First-principles data

formula  symmetry  case  functional  remark  result
alpha-tin monoxide  P4/nmm  lithium in an interstitial position, in the growth that favours it most, with chemical potentials relative to the elements of -1.95 eV for Li  r2SCAN+rVV10 with HSE06 band edges  an unsure finite-size correction; a lower state may be missing; not checked against measurements  ΔE_f(q = +1) with the Fermi energy at the VBM 1.83 eV; E_form (E_F at midgap) 1.96 eV
ordered In₀.₇₅Al₀.₂₅As  P-43m  gallium replacing indium, an ordered alloy, in the growth that favours it most, with chemical potentials relative to the elements of -0.16 eV for Ga and 0 eV for In  r2SCAN+rVV10 with HSE06 band edges  not checked against measurements  ΔE_f(q = 0) with the Fermi energy at the VBM 0.10 eV; E_form (E_F at midgap) 0.10 eV
β-gallium oxide  -  tin replacing gallium, on the 4i site with 6 O neighbours at a mean 2.00 Å, in the growth that favours it most, with chemical potentials relative to the elements of 0 eV for Sn and -1.01 eV for Ga  r2SCAN with HSE06 band edges  not checked against measurements  ΔE_f(q = +1) with the Fermi energy at the VBM -2.94 eV; E_form (E_F at midgap) -0.85 eV
boron nitride (BN)  F-43m  titanium in an interstitial position, in the growth that favours it most, with chemical potentials relative to the elements of -1.97 eV for Ti  r2SCAN with HSE06 band edges  a lower state may be missing; an unsure finite-size correction; not checked against measurements  ΔE_f(q = +4) with the Fermi energy at the VBM 9.04 eV; ΔE_f(q = +3) with the Fermi energy at the VBM 10.55 eV; ΔE_f(q = +2) with the Fermi energy at the VBM 11.49 eV; E_form (E_F at midgap) 17.29 eV
indium arsenide (InAs)  -  hydrogen in an interstitial position, in the growth that favours it most, with chemical potentials relative to the elements of -0.71 eV for H  r2SCAN+rVV10 with HSE06 band edges + a hydrogenic model with r2SCAN's band mass  not checked against measurements  ΔE_f(q = 0) with the Fermi energy at the VBM 1.63 eV
rhombohedral yttrium oxyfluoride  R-3m  phosphorus replacing fluorine, in the growth that favours it most, with chemical potentials relative to the elements of -0.05 eV for P and -4.93 eV for F  r2SCAN with HSE06 band edges  an unsure finite-size correction; not checked against measurements  ΔE_f(q = +6) with the Fermi energy at the VBM -12.44 eV; ΔE_f(q = +4) with the Fermi energy at the VBM -7.98 eV; ΔE_f(q = +3) with the Fermi energy at the VBM -4.55 eV
wurtzite ZnO  P63mc  vanadium (V, which isn't a vacancy) on Zn's site, in the growth that favours it most, with chemical potentials relative to the elements of -1.91 eV for V and 0 eV for Zn  r2SCAN with HSE06 band edges  an unsure finite-size correction; not checked against measurements  ΔE_f(q = +3) with the Fermi energy at the VBM -4.54 eV
rhombohedral Sb2Te3  R-3m  Ti on Sb's site, in the growth that favours it most, with chemical potentials relative to the elements of -2.06 eV for Ti and 0 eV for Sb  r2SCAN+rVV10 with HSE06 band edges  an unsure finite-size correction; not checked against measurements  ΔE_f(q = +1) with the Fermi energy at the VBM 0.34 eV; ΔE_f(q = 0) with the Fermi energy at the VBM 0.56 eV; E_form (E_F at midgap) 0.55 eV
ordered In₀.₁₂₅Al₀.₈₇₅N  Cm  zinc replacing indium, an ordered alloy, with chemical potentials relative to the elements of -0.03 eV for Zn and 0 eV for In  r2SCAN with HSE06 band edges  not checked against measurements  ΔE_f(q = -1) with the Fermi energy at the VBM 2.29 eV; E_form (E_F at midgap) 0.02 eV
4H-SiC  P63mc  Li on Si's site, on the 2a site with 4 C neighbours at a mean 1.88 Å, with the pure elements as reservoirs  HSE  not checked against measurements  ΔE_f(q = -3) with the Fermi energy at the VBM 10.70 eV
greenockite (cadmium sulfide)  -  arsenic replacing cadmium, in the growth that favours it most, with chemical potentials relative to the elements of 0 eV for As and -1.25 eV for Cd  r2SCAN+rVV10 with HSE06 band edges  not checked against measurements  ΔE_f(q = +2) with the Fermi energy at the VBM -0.24 eV; ΔE_f(q = +1) with the Fermi energy at the VBM 0.02 eV; ΔE_f(q = 0) with the Fermi energy at the VBM 1.89 eV; ΔE_f(q = -1) with the Fermi energy at the VBM 4.33 eV; E_form (E_F at midgap) 1.13 eV
2H-tungsten disulfide  -  iodine replacing sulfur, in the growth that favours it most, with chemical potentials relative to the elements of -1.06 eV for I and -1.37 eV for S  r2SCAN+rVV10 with HSE06 band edges  not converged with the cell's size; not checked against measurements  ΔE_f(q = +1) with the Fermi energy at the VBM 1.63 eV; ΔE_f(q = 0) with the Fermi energy at the VBM 2.80 eV; ΔE_f(q = -1) with the Fermi energy at the VBM 4.29 eV; E_form (E_F at midgap) 2.42 eV
gallium nitride (GaN)  -  platinum in an interstitial position, in the growth that favours it most, with chemical potentials relative to the elements of -1.36 eV for Pt  r2SCAN with HSE06 band edges  a lower state may be missing; not checked against measurements  ΔE_f(q = +2) with the Fermi energy at the VBM 6.08 eV; ΔE_f(q = +1) with the Fermi energy at the VBM 6.85 eV; ΔE_f(q = 0) with the Fermi energy at the VBM 8.41 eV; E_form (E_F at midgap) 8.41 eV
ferroelectric orthorhombic zirconia  -  arsenic replacing zirconium, in the growth that favours it most, with chemical potentials relative to the elements of -0.72 eV for As and -7.93 eV for Zr  r2SCAN with HSE06 band edges  not checked against measurements  ΔE_f(q = +1) with the Fermi energy at the VBM -1.09 eV; ΔE_f(q = 0) with the Fermi energy at the VBM 1.77 eV; ΔE_f(q = -1) with the Fermi energy at the VBM 3.87 eV; E_form (E_F at midgap) 1.12 eV
germanium (Ge)  -  iron in an interstitial position, in the growth that favours it most, with chemical potentials relative to the elements of -0.11 eV for Fe  r2SCAN with HSE06 band edges  an unsure finite-size correction; a lower state may be missing; the defect may not keep this charge in a larger cell; not checked against measurements  ΔE_f(q = +3) with the Fermi energy at the VBM 3.25 eV; ΔE_f(q = +2) with the Fermi energy at the VBM 2.60 eV
α-GeTe  R3m  interstitial N, in the growth that favours it most, with chemical potentials relative to the elements of -1.03 eV for N  r2SCAN+rVV10 with HSE06 band edges  a lower state may be missing; not checked against measurements  ΔE_f(q = +1) with the Fermi energy at the VBM 3.44 eV; ΔE_f(q = -1) with the Fermi energy at the VBM 3.00 eV; ΔE_f(q = -3) with the Fermi energy at the VBM 3.94 eV; E_form (E_F at midgap) 2.64 eV
alpha-silicon nitride  P31c  platinum replacing silicon, on the 6c site with 4 N neighbours at a mean 1.74 Å, in the growth that favours it most, with chemical potentials relative to the elements of -0.36 eV for Pt and -1.6 eV for Si  r2SCAN with HSE06 band edges  not checked against measurements  ΔE_f(q = +2) with the Fermi energy at the VBM 5.02 eV; ΔE_f(q = +1) with the Fermi energy at the VBM 5.61 eV; ΔE_f(q = 0) with the Fermi energy at the VBM 7.17 eV; ΔE_f(q = -1) with the Fermi energy at the VBM 9.84 eV; ΔE_f(q = -2) with the Fermi energy at the VBM 13.63 eV; E_form (E_F at midgap) 6.77 eV
2H-MoSe2  P63/mmc  Na on Mo's site, in the growth that favours it most, with chemical potentials relative to the elements of -2 eV for Na and -2.23 eV for Mo  r2SCAN+rVV10 with HSE06 band edges  not converged with the cell's size; not checked against measurements  ΔE_f(q = +1) with the Fermi energy at the VBM 4.31 eV
ferroelectric lithium niobate  R3c  molybdenum in an interstitial position, with the pure elements as reservoirs  HSE  a lower state may be missing; the guest may have taken a host atom's site; a hybrid suits this metal reservoir poorly; not checked against measurements  ΔE_f(q = +5) with the Fermi energy at the VBM -15.31 eV; ΔE_f(q = +4) with the Fermi energy at the VBM -12.54 eV; ΔE_f(q = +3) with the Fermi energy at the VBM -9.38 eV
2H-tungsten diselenide  P6₃/mmc  nickel replacing tungsten, in the growth that favours it most, with chemical potentials relative to the elements of -0.5 eV for Ni and -1.26 eV for W  r2SCAN+rVV10 with HSE06 band edges  not checked against measurements  ΔE_f(q = +2) with the Fermi energy at the VBM 2.88 eV; ΔE_f(q = +1) with the Fermi energy at the VBM 2.53 eV; ΔE_f(q = 0) with the Fermi energy at the VBM 2.70 eV; ΔE_f(q = -1) with the Fermi energy at the VBM 3.41 eV; ΔE_f(q = -2) with the Fermi energy at the VBM 4.68 eV; ΔE_f(q = -3) with the Fermi energy at the VBM 6.45 eV
aluminum arsenide (AlAs)  -  gold replacing aluminum, in the growth that favours it most, with chemical potentials relative to the elements of 0 eV for Au and -1.17 eV for Al  r2SCAN with HSE06 band edges  not checked against measurements  ΔE_f(q = 0) with the Fermi energy at the VBM 1.75 eV; ΔE_f(q = -1) with the Fermi energy at the VBM 2.67 eV; ΔE_f(q = -2) with the Fermi energy at the VBM 4.14 eV; E_form (E_F at midgap) 1.62 eV
ordered Ge₀.₂₅Si₀.₇₅  P-4m2  iridium replacing silicon, an ordered alloy, on the 1c site with 4 Si neighbours at a mean 2.36 Å, in the growth that favours it most, with chemical potentials relative to the elements of -1.78 eV for Ir and 0 eV for Si  r2SCAN with HSE06 band edges  the defect may not keep this charge in a larger cell; not checked against measurements  ΔE_f(q = -2) with the Fermi energy at the VBM 4.50 eV
rutile magnesium fluoride  P4₂/mnm  chlorine in an interstitial position, with the pure elements as reservoirs  HSE  a lower state may be missing; the guest may have taken a host atom's site; not checked against measurements  ΔE_f(q = +3) with the Fermi energy at the VBM 0.21 eV; ΔE_f(q = +2) with the Fermi energy at the VBM 0.52 eV
tausonite (strontium titanate)  -  boron in an interstitial position, in the growth that favours it most, with chemical potentials relative to the elements of -0.58 eV for B  r2SCAN with HSE06 band edges + a hydrogenic model with r2SCAN's band mass  a lower state may be missing; not checked against measurements  ΔE_f(q = +2) with the Fermi energy at the VBM -4.09 eV; ΔE_f(q = +1) with the Fermi energy at the VBM -0.77 eV; ΔE_f(q = 0) with the Fermi energy at the VBM 2.56 eV
sinoite (disilicon dinitride oxide)  -  magnesium replacing silicon, in the growth that favours it most, with chemical potentials relative to the elements of -2.26 eV for Mg and -1.6 eV for Si  r2SCAN with HSE06 band edges + a polaron self-interaction correction  not checked against measurements  ΔE_f(q = -1) with the Fermi energy at the VBM 7.27 eV
GaAl7N8  Cm  Cd on Ga's site, an ordered alloy, in the growth that favours it most, with chemical potentials relative to the elements of 0 eV for Cd and -0.27 eV for Ga  r2SCAN with HSE06 band edges  not converged with the cell's size; not checked against measurements  ΔE_f(q = -1) with the Fermi energy at the VBM 5.48 eV; E_form (E_F at midgap) 2.87 eV
CdI2-type hafnium disulfide  -  gallium replacing hafnium, in the growth that favours it most, with chemical potentials relative to the elements of -1.81 eV for Ga and -5.1 eV for Hf  r2SCAN+rVV10 with HSE06 band edges  not checked against measurements  ΔE_f(q = +1) with the Fermi energy at the VBM 1.70 eV; ΔE_f(q = -1) with the Fermi energy at the VBM 2.03 eV; E_form (E_F at midgap) 1.10 eV
rhombohedral barium titanate  -  chromium in an interstitial position, in the growth that favours it most, with chemical potentials relative to the elements of 0 eV for Cr  r2SCAN with HSE06 band edges  a lower state may be missing; not checked against measurements  ΔE_f(q = +4) with the Fermi energy at the VBM -5.62 eV; ΔE_f(q = +3) with the Fermi energy at the VBM -4.55 eV; ΔE_f(q = +2) with the Fermi energy at the VBM -2.86 eV; E_form (E_F at midgap) 1.10 eV
α-Al2O3  R-3c  interstitial Ag, in the growth that favours it most, with chemical potentials relative to the elements of 0 eV for Ag  r2SCAN with HSE06 band edges  a lower state may be missing; the guest may have taken a host atom's site; an unsure finite-size correction; not checked against measurements  ΔE_f(q = +4) with the Fermi energy at the VBM -0.01 eV; ΔE_f(q = +3) with the Fermi energy at the VBM 0.57 eV
gallium phosphide (GaP)  -  carbon replacing gallium, in the growth that favours it most, with chemical potentials relative to the elements of 0 eV for C and -1.05 eV for Ga  r2SCAN with HSE06 band edges  an unsure finite-size correction; not checked against measurements  ΔE_f(q = -3) with the Fermi energy at the VBM 9.92 eV
C-type yttrium oxide  -  copper in an interstitial position, with the pure elements as reservoirs  HSE  a lower state may be missing; the guest may have taken a host atom's site; not checked against measurements  ΔE_f(q = -1) with the Fermi energy at the VBM 8.48 eV
Zn2SnO4  P4122  Ga on Zn's site, on the 4a site with 6 O neighbours at a mean 2.13 Å, in the growth that favours it most, with chemical potentials relative to the elements of -1.2 eV for Ga and -0.48 eV for Zn  r2SCAN with HSE06 band edges  not checked against measurements  ΔE_f(q = +1) with the Fermi energy at the VBM -2.86 eV; E_form (E_F at midgap) -1.22 eV